DFT results

According to r2SCAN+rVV10, tetragonal Ca<sub>3</sub>BN<sub>3</sub>(110) on monoclinic YNbO<sub>4</sub>(010) has a work of separation of 1.12 J/m², a shortest distance across of 1.94 Å and an interface dipole of -2.14 eV.
At the r2SCAN+rVV10 level, rhombohedral AlF<sub>3</sub>(10-14) on orthorhombic Ag<sub>2</sub>GeO<sub>3</sub>(001) shows a work of separation of 1.42 J/m², a shortest distance across of 1.83 Å and an interface dipole of 2.14 eV.
According to r2SCAN+rVV10, monoclinic NiPS<sub>3</sub>(001) on hexagonal ZnO(11-20) has a work of separation of 0.364 J/m², a shortest distance across of 2.97 Å and an interface dipole of -0.429 eV.
At the r2SCAN+rVV10 level, tetragonal TiSb<sub>2</sub>(101) on orthorhombic CaSnO<sub>3</sub>(001), lattice match 2 (remark: this method failed a lab check: work of separation) shows a work of separation of 1.62 J/m².
According to r2SCAN+rVV10, orthorhombic CuTe(001) on monoclinic HfO<sub>2</sub>(111) (remark: this method failed a lab check: work of separation) has a work of separation of 0.441 J/m².
At the r2SCAN+rVV10 level, cubic SrTiO<sub>3</sub>(100) on tetragonal Bi<sub>2</sub>OS<sub>2</sub>(001) shows a work of separation of 1.22 J/m², a shortest distance across of 2.61 Å and an interface dipole of -0.247 eV.
According to r2SCAN+rVV10, cubic Li(110) on cubic HoTl(110) has a work of separation of 1.37 J/m², a shortest distance across of 2.77 Å and a contact potential of -0.616 eV.
According to r2SCAN+rVV10, hexagonal Nb<sub>2</sub>AlC(0001) on orthorhombic MoO<sub>3</sub>(100) (remark: this method failed a lab check: work of separation) has a work of separation of 3.63 J/m².
According to r2SCAN+rVV10, cubic PtAs<sub>2</sub>(100) on cubic GeTe(100) has a work of separation of 1.49 J/m², a shortest distance across of 2.55 Å and an interface dipole of 0.542 eV.
At the r2SCAN+rVV10 level, tetragonal MnPt(101) on orthorhombic Zn<sub>2</sub>PN<sub>3</sub>(100) (remark: this method failed a lab check: work of separation) shows a work of separation of 1.71 J/m².
According to r2SCAN+rVV10, cubic CdTe(110) on cubic ScPdSb(110), lattice match 2 has a work of separation of 1.02 J/m², a shortest distance across of 2.62 Å and an interface dipole of 0.0935 eV.
According to r2SCAN+rVV10, monoclinic Pd<sub>5</sub>B<sub>2</sub>(100) on cubic LaMg(111) has a work of separation of 3.61 J/m², a shortest distance across of 2.62 Å and a contact potential of 1.68 eV.
According to r2SCAN+rVV10, cubic Mg<sub>2</sub>Ge(110) on cubic ZnTe(110) has a work of separation of 1.28 J/m², a shortest distance across of 2.45 Å and an interface dipole of -0.362 eV.
According to r2SCAN+rVV10, tetragonal FePt(101) on cubic ErMg(111) has a work of separation of 3.20 J/m², a shortest distance across of 2.70 Å and a contact potential of 1.95 eV.
At the r2SCAN+rVV10 level, Fm-3m Ag(100) on P-3m1 Nd2O2Se(0001) (remark: this method failed a lab check: work of separation) shows a work of separation of 0.810 J/m².
According to r2SCAN+rVV10, P3121 BaZnO2(01-12) on C2/c Ba2ZnO3(010) has a work of separation of 0.812 J/m², a shortest distance across of 1.96 Å and an interface dipole of 1.89 eV.
According to r2SCAN+rVV10, cubic NaCl(110) on tetragonal Bi<sub>2</sub>O<sub>2</sub>Se(103) has a work of separation of 0.470 J/m², a shortest distance across of 2.28 Å and an interface dipole of -0.603 eV.
At the r2SCAN+rVV10 level, cubic Li(110) on tetragonal MnAl(201), lattice match 4 shows a work of separation of 1.77 J/m², a shortest distance across of 2.61 Å and a contact potential of -1.15 eV.
At the r2SCAN+rVV10 level, cubic Pt(100) on orthorhombic AlGaN<sub>2</sub>(010) [wurtzite (10-10)] (remark: this method failed a lab check: work of separation) shows a work of separation of 3.00 J/m².
According to r2SCAN+rVV10, Fm-3m Xe(111) on R-3m Al4C3(0001) has a work of separation of 0.186 J/m², a shortest distance across of 3.73 Å and an interface dipole of -0.220 eV.
At the r2SCAN+rVV10 level, cubic Cr<sub>3</sub>Si(110) on cubic TaN(100), lattice match 2 shows a work of separation of 4.21 J/m², a shortest distance across of 1.98 Å and a contact potential of 1.10 eV.
According to r2SCAN+rVV10, monoclinic MoO<sub>2</sub>(010) on cubic SiC<sub>2</sub>N<sub>4</sub>(111) (remark: this method failed a lab check: work of separation) has a work of separation of 1.02 J/m².
At the r2SCAN+rVV10 level, Fm-3m SnTe(110) on I4/mmm Sr2ZnN2(001), fit 2 shows a work of separation of 0.754 J/m², a shortest distance across of 2.05 Å and an interface dipole of 2.42 eV.
According to r2SCAN+rVV10, tetragonal PbBrF(001) on InSe(0001) [P6<sub>3</sub>/mmc] has a work of separation of 0.184 J/m², a shortest distance across of 3.60 Å and an interface dipole of -0.0225 eV.